DFT results

Task: estimate the r2SCAN result for AcO6PuRh (P312, trigonal).
Answer: sizes of spin moments (with spin-orbit coupling, Pu) 2.00 μB and net spin moment (with spin-orbit coupling) 1.90 μB per formula unit

Task: estimate the r²SCAN+rVV10 result for Li4Te8UY3 (R-3m, rhombohedral).
Answer: field gradient Vzz (Y) -0.46 ×10²¹ V/m² and field gradient's asymmetry (Y) 0.24

Task: estimate the r2SCAN result for N2NbZr (Pbcm, orthorhombic).
Answer: field gradient Vzz (Zr) 1.21 ×10²¹ V/m², field gradient's asymmetry (Zr) 0.10, quadrupole coupling size (Zr) 5.14 MHz, highest NQR line (Zr) 1.54 MHz, field gradient Vzz (Nb) 1.67 ×10²¹ V/m² and field gradient's asymmetry (Nb) 0.49

Q: What does r2SCAN give for Ru3VY2 (P6_3/mmc, hexagonal)?
A: The unscreened plasma energy of free electrons is 2.68 eV, the lowest plasmon is 10.36 eV, the plasmonic quality −ε1/ε2 at 633 nm is 0.06, the sunlight absorbed by an opaque piece is 36 %, the daylight through a 10 nm film is 15 % and the width of hyperbolic range is 0.00 eV.

Q: What does r2SCAN give for Ga3GdNi2 (P6/mmm, hexagonal)?
A: The unscreened plasma energy of free electrons is 4.65 eV, the least unscreened plasma energy over polarisations is 4.21 eV, the lowest plasmon is 15.10 eV, the plasmonic quality −ε1/ε2 at 633 nm is 0.07, the sunlight absorbed by an opaque piece is 45 % and the daylight through a 10 nm film is 33 %.

Task: estimate the r2SCAN result for potassium graphite (KC8).
Answer: volume 13 Å³ per atom

Q: What does r²SCAN+rVV10 give for CaI4Sr (P2/m, monoclinic)?
A: The electron mass (at 7° from c) is 0.55 m_e, the electron mass (along b) is 0.62 m_e and the electron mass (at 7° from the normal to the bc plane) is 0.93 m_e.

Task: estimate the r2SCAN result for BaCr2O8Pd (P-3, trigonal).
Answer: bulk over shear modulus 1.13, longitudinal sound speed 3.77 km/s, transverse sound speed 2.40 km/s, mean sound speed 2.64 km/s, Debye temperature 319 K and minimum lattice thermal conductivity 0.79 W/(m K)

Task: estimate the r2SCAN result for Au7Bi2Ge (P-4m2, tetragonal).
Answer: resistivity times mean free path along worst axis 36.2 ×10⁻¹⁶ Ω m²

Q: What does r²SCAN shifted to the HSE06 gap give for AuF6Ra (P-1, triclinic)?
A: The refractive index at 589 nm (at 39° from b) is 1.77, the refractive index at 589 nm (perpendicular to the bc plane) is 1.80 and the refractive index at 589 nm (at 45° from c) is 2.02.

Task: estimate the r²SCAN+rVV10 result for NpRb3Sr2Te6 (C2/m, monoclinic).
Answer: volume 40 Å³ per atom

Q: What does r2SCAN give for Fe3Mn5 (Cmmm, orthorhombic)?
A: The energy of formation is 0.1 eV per atom.

Task: estimate the r²SCAN+rVV10 result for LaSSe2 (Cmcm, orthorhombic).
Answer: states at the Fermi level per eV per atom of its element (La 5d) 0.015, states at the Fermi level per eV per atom of its element (La 4f) 0.013, states at the Fermi level per eV per atom of its element (Se 4p) 0.29 and states at the Fermi level per eV per atom of its element (S 3p) 0.018

Q: What does r²SCAN+rVV10 give for Bi2PdSr (P4/nmm, tetragonal)?
A: The electrons per atom (filled shells, Pd 4d) is 9.4, the band centre from the Fermi level (filled shells, Pd 4d) is -3.05 eV, the electrons per atom (filled shells, Bi 6s) is 1.8, the band centre from the Fermi level (filled shells, Bi 6s) is -10.89 eV, the electrons per atom (filled shells, Bi 6p) is 3.7 and the band centre from the Fermi level (filled shells, Bi 6p) is -2.38 eV.

Task: estimate the r2SCAN result for BaPb3O4 (P-62c).
Answer: electrons per atom (filled shells, O 2p) 5.0 and band centre from the valence band top (filled shells, O 2p) -1.92 eV

Task: estimate the r2SCAN result for Co4NiSc5 (P4/mmm, tetragonal).
Answer: reflectance (450 nm) 48 %, reflectance (550 nm) 42 %, reflectance (633 nm) 42 % and reflectance (650 nm) 42 %